Task: estimate the DD-PBE0 on HSE06 geometries result for the Cd_Ga–Sc_Ga center in wurtzite gallium nitride (charge 0, spin 1/2, about Cs symmetry, nucleus: Ga with 4 N at 1.93 to 1.95 Å, 1.95 Å from the atom with the most spin, mean of 2 alike).
Answer: ⁶⁹Ga nuclear quadrupole coupling eQV_zz/h 13.7 MHz and spin density integrated over the atom's Voronoi cell -0.005 electrons